Computed values

compound, space group, case, functional, remark, result
In2PSb, No. 156, "neutral native Sb interstitial, 36-atom cell", DFT-HSE06, -, calculated gap between the highest occupied and lowest unoccupied levels 0.000 eV
Al2CaO4, No. 11, "Hg incorporated on the Al sublattice (site 2 of 2), 1 in 16", r2SCAN+rVV10, -, substitutional energy 11.17 eV
CaGaRh2Si, No. 129, -, r2SCAN+SOC, -, cell volume per atom 17.1 A^3/atom
TlNi3O6, C2/m, -, GAM, doubtful: it includes the strain energy of another functional's geometry, formation energy from the elements -0.37 eV per atom